Calculated properties

DFT (r2SCAN) run on V_N near the Si3N4/GaN interface on the polar faces of GaN, 3.7 Å into the amorphous Si3N4 from interface 1, the Ga face, (0001), of GaN against Si3N4, at a site bonded to 3 Si (remark: one site in one model; the defect moves or rebonds away from this site; includes a wider rearrangement of the stack; the same calculation in HSE06 missed its lab check) finished: defect transition level (+1/-1) above EV of GaN = 1.82 eV
transition-state theory on HSE06-D3(BJ)//r2SCAN+rVV10 run on hydroxylated m-ZrO2(-111) surface (4.5 bridging OH/nm²), reaction O-[C3H9Si]* + Zr(NMe2)4 → O-Zr(NMe2)3* + [C3H9Si]NMe2 (Zr(NMe2)4 = tetrakis(dimethylamido)zirconium) at a full inhibitor layer of (dimethylamino)trimethylsilane (bound by SiMe3(NMe2) + H* → SiC3H9* + C2H7N; 3.0 per nm²), less one molecule per cell,, 1.33 nm² cell, gas at 10 Pa (remark: not checked against measurements; from a constrained structure, not a true saddle; the top may be a constrained point on the way into the layer; with estimated vibrations) finished: log10 of the first-order rate constant for reaction of the adsorbed species, in s⁻¹, at 250 °C = -3.0
dielectric-dependent range-separated hybrid r2SCAN run on an adatom of In on free-standing monolayer 2H-WSe2 (remark: a charge is only barely stable) finished: thermodynamically stable charge state with the Fermi level at mid-gap = 1 e, upper limit of the stable charge-state range = 1 e, q_min (stable charge states) = -1 e
HSE06 on r2SCAN+rVV10 geometries run on wurtzite GaN alloyed with Y at 33.3% of the cation sites, (0001) film at +2% biaxial strain, one quasi-random Ga32Y16N48 cell, uniform polarization reversal through the layered hexagonal structure (remark: not checked against measurements) finished: polarisation switching barrier = 256.8 meV per formula unit
r2SCAN+rVV10 run on OH-terminated amorphous InGaZnO4 (6.9 OH nm⁻²), reaction HfCl4 → HfCl3* + Cl*, 1.16 nm² cell (remark: this method missed its lab check on barriers; a lower path may exist; an unconfirmed saddle; one patch of a glass that a learned potential made; other bonds change too; the slab has a lower form) finished: apparent barrier (transition state vs. separated reactants) = -1.85 eV
optB88-vdW//r2SCAN+rVV10 run on bare TiN(100), reaction ZrCl4 → ZrCl3* + Cl* at a full inhibitor layer of butanethiol (bound by BuSH → C4H9S* + ½ H2; 5.6 per nm²), less one molecule per cell,, 1.78 nm² cell (remark: not checked against measurements; an unconfirmed saddle; its electronic state is in doubt; the inhibitors move aside, over an unknown barrier; the reference layer relaxed to a lower form) finished: Ea from the adsorbed state = 1.30 eV
r2SCAN+rVV10 with HSE06 band edges run on wurtzite cadmium monosulfide [P6_3mc], cadmium-site silver (remark: a further charge may be stable; this method missed its lab check) finished: max. stable charge state q = 0.00 e, q_min (lowest stable charge state) = -1 e
transition-state theory on HSE06-D3(BJ)//r2SCAN+rVV10 run on a-Si3N4 surface bearing 4.3 NH2 groups and 4.3 NH groups per nm², (1,3-cyclohexadiene)(p-cymene)ruthenium adsorbed on a full inhibitor layer of acetylacetone (enol) (bound by Hacac + NH2* → C5H7O2* + NH3; 3.4 per nm²), 1.16 nm² cell, gas at 10 Pa (remark: not checked against measurements; one patch of a glass that a learned potential made; the slab has a lower form; with estimated vibrations) finished: log10 of the equilibrium fractional coverage by the intact molecule at 250 °C, ignoring reactions = -7.8
HISS run on Si₂Ge≡Ge• centre near the SiO2/relaxed Si0.25Ge0.75(001) interface, 1.4 Å into the Si0.25Ge0.75 from interface 1, total charge +1, reaction: Ge-H + H on an anion → bare Ge + H2 (remark: one path at one site in one model; the reactants have a lower arrangement; the same calculation in HSE06 missed its lab check) finished: ΔE of the initial state vs. lone neutral DB, free H2 and one hole at E_VBM(Si0.25Ge0.75) = 0.23 eV
DFT (r2SCAN) run on Ru2Si [Pnma], Ru vacancy (remark: not checked against measurements) finished: migration volume along b = 2.2 Å3, Vineyard attempt frequency along b = 14 THz, absolute value of the imaginary vibrational frequency of the transition state for the hop along b = 2.1 THz
DFT (r2SCAN) run on chlorine substituting for oxygen in amorphous indium gallium zinc oxide (In:Ga:Zn = 5:1:3), at an O site originally bonded to Ga at 1.88 Å, In at 2.16 Å, In at 2.18 Å, In at 2.23 Å, Fermi level at the conduction band minimum, against ½Cl2 and ½O2 (remark: a learned potential made the glass; not checked against measurements; one site in one model; in a larger cell the conduction band may take its electrons) finished: formation energy in charge state -1 = 4.71 eV
transition-state theory on r2SCAN+rVV10 run on amorphous Ta2O5 with 4.7 OH per nm², bis(ethylcyclopentadienyl)ruthenium adsorbed on a full inhibitor layer of trimethoxy(propyl)silane (bound by Si(nPr)(OMe)3 + H* → SiC5H13O2* + CH4O; 1.6 per nm²), 1.27 nm² cell (remark: not checked against measurements; one patch of a glass that a learned potential made; the slab has a lower form; with estimated vibrations) finished: Arrhenius activation energy Ea,des for desorption of the intact molecule, T = 250 °C = 0.81 eV, log10 of the attempt frequency for molecular desorption in s⁻¹ at 250 °C = 18.2, base-10 logarithm of the rate constant for desorption of the intact molecule in s⁻¹ at 150 °C = 8.5, base-10 logarithm of the rate constant for desorption of the intact molecule in s⁻¹ at 250 °C = 10.4, base-10 logarithm of the rate constant for desorption of the intact molecule in s⁻¹ at 350 °C = 11.7
ωB97M-V/SMD//B3LYP-D4 run on aqueous cleavage of the Sn-O bond of Sn(CH3)(OH)2-OSn(OH)2CH3 (a cluster model of a tin-oxo resist) by OH⁻, 3 further explicit waters, etchant at 1 mol/L, hydrolysis (remark: this method missed its lab check; the change with temperature is unreliable; rough, as its top isn't a saddle; the metal has fewer neighbors than in many solids, so may react far more easily than its film; the metal may hold too few waters; ωB97M-V's barriers on metals are below measured ones; forms with a further bridge, which can be much lower, were left out) finished: ΔG‡ at 80 °C (maximum rise in G from the reactants or any prior minimum) = 33.5 kJ/mol, log10 of the Eyring rate constant per bond (s⁻¹) at 80 °C and 1 M etchant = 7.9
DFT (PBEsol) run on cubic cobalt metal [Fm-3m], free-standing (110) slab, 0.73 nm thick,, 6 atomic layers finished: maximum atomic magnetic moment = 1.81 μ_B, minimum atomic magnetic moment m_min (negative when opposite to the largest moment) = 1.55 μ_B, net total of the atom-resolved magnetic moments (6-atom cell) = 9.98 μ_B
DFT (r2SCAN) run on rhombohedral Cs1 Ga7 [R-3m], r2SCAN structure finished: mean Fermi velocity vF = 6.39 ×10⁵ m/s
LAK on r2SCAN geometries run on amorphous phase of In-Ga-Zn-O with 4:2:3 cation stoichiometry, O atom (bonded to 3 In and 1 Ga; 2.38 Å from the defect) at interstitial H (charge -1; as H on metal; nearest metals In at 1.7 Å, In at 2.4 Å, In at 3.1 Å, Zn at 3.3 Å and Zn at 3.6 Å) (remark: such values missed their lab check; a learned potential made the glass; usually not the lowest form at this charge) finished: C_Q (e²qQ/h) of ¹⁷O = -3.00 MHz
binary-encounter-Bethe (BEB) theory on Hartree-Fock orbitals with an ωB97M-V threshold run on gaseous Ir(OMe)3, name: trimethoxoiridium (remark: not checked against measurements; Hartree-Fock's electronic state may differ from DFT's) finished: total electron ionization cross section at 10 eV = 0.318 Å², total electron ionization cross section at 12 eV = 0.815 Å², total electron ionization cross section at 15 eV = 2.23 Å², total electron ionization cross section at 20 eV = 5.50 Å², total electron ionization cross section at 30 eV = 11.2 Å², total electron ionization cross section at 50 eV = 16.4 Å²
ωB97X-D3(BJ) run on the transition state of the gas-phase reaction Ru(dmpd)2 + Si(NH2)4 → Ru(NHSi(NH2)3)(dmpd) + Hdmpd, singlet path; second reactant: a molecular model of an amino group; surface modeled: silicon nitride; Hdmpd: 2,4-dimethyl-1,3-pentadiene, dmpd: 2,4-dimethylpentadienyl finished: interatomic distance R(Ru-C) of the cleaving bond = 2.13 Å, MBO of the breaking Ru–C bond = 1.84, interatomic distance R(H-N) of the cleaving bond = 1.43 Å, MBO of the breaking H–N bond = 0.29, r(Ru–N) for the bond being formed = 2.08 Å, Ru–N Mayer bond order (forming bond) = 0.58
ωB97M-V//ωB97X-D3(BJ) run on breakup of the loosely bound anionic complex CH2FCH2⁻ into free F⁻ and neutral C2H4 in vacuum, parent molecule: 2-fluoroethyl radical (remark: not checked against measurements) finished: dissociation energy at 0 K = 0.48 eV
hybrid DFT (HSE06) run on cubic magnesium monoxide [Fm-3m], hydrogen interstitial defect, charge 0, spin 1/2, about Td symmetry, nucleus: O with 1 H at 1.93 Å and 6 Mg at 2.06 to 2.19 Å, 1.93 Å from the atom with the most spin, mean of 4 alike (remark: this charge is never the stable one) finished: smallest-magnitude principal value of the ¹⁷O hyperfine tensor = -67.0 MHz, oxygen-17 hyperfine interaction tensor eigenvalue with the middle absolute value = -67.0 MHz, largest-magnitude principal value of the ¹⁷O hyperfine tensor = -124 MHz, A_iso^core(¹⁷O) = 14.9 MHz
LAK on r2SCAN geometries run on amorphous phase of In-Ga-Zn-O with 2:1:2 cation stoichiometry, Ga atom (neighbours O at 1.84, 1.87 and 1.88 Å; nearest metal In at 3.03 Å; 1.68 Å from the defect) with the most spin in its sphere at an O vacancy (charge +1; the missing O was bonded to 2 Ga and 1 Zn; nearest metals Ga at 1.7 Å, Zn at 2.0 Å, Ga at 2.3 Å, Zn at 3.0 Å and In at 3.1 Å) (remark: not checked against measurements; a learned potential made the glass; it may ionize in a larger cell; the isotropic part lacks core polarization; this form is never the stable one in HSE06) finished: ⁶⁹Ga isotropic hyperfine coupling constant = 2219 MHz, smallest-magnitude ⁶⁹Ga A-tensor principal value = 2150 MHz, principal value of A(⁶⁹Ga) with the second-largest magnitude = 2153 MHz, principal ⁶⁹Ga HFCC (largest in magnitude) = 2355 MHz
HSE06-D3(BJ)//r2SCAN+rVV10 with a ωB97M-V cluster correction run on otherwise Cl-passivated Si(001)-2×1 surface, reaction H2S(g) → SH* + H* (dissociative adsorption) at the two atoms of one dimer (bare Si and bare Si), 2.36 nm² cell (remark: r2SCAN+rVV10 missed its lab check on barriers) finished: activation barrier from the adsorbed state = 0.46 eV, apparent activation energy (TS relative to the separated reactants) = -0.77 eV, activation energy of the reverse reaction = 2.08 eV
ωB97M-V/SMD//B3LYP-D4 run on second intermediate in the aqueous cleavage of the Si-Si bond of Si(OH)3-SiH3 (a cluster model of silicon) by NH2O⁻, 3 further explicit waters, etchant at 1 mol/L, associative path; at this point: with the bond broken and a new group on the center finished: q_IAO(central Si) = 1.93 e, IAO charge on the leaving Si = -0.27 e
LAK on r2SCAN geometries run on amorphous phase of In-Ga-Zn-O with 2:1:1 cation stoichiometry, metal atom (of those within 4 Å) whose 1s level changes most at interstitial H (charge +1) (remark: such values missed their lab check; a learned potential made the glass; some sites aren't minima in HSE06; some sites include a lasting rearrangement of the glass) finished: mean absolute ⁶⁷Zn quadrupolar coupling constant C_Q over 6 sites where that atom is Zn = 32.4 MHz, smallest magnitude of C_Q = e²qQ/h for ⁶⁷Zn among 6 sites where the species is Zn = 9.2 MHz, largest absolute ⁶⁷Zn quadrupole coupling constant C_Q among 6 sites occupied by Zn = 52.3 MHz, ⁶⁷Zn NQCC (C_Q) magnitude scatter (1σ, N = 6 Zn sites) = 19.0 MHz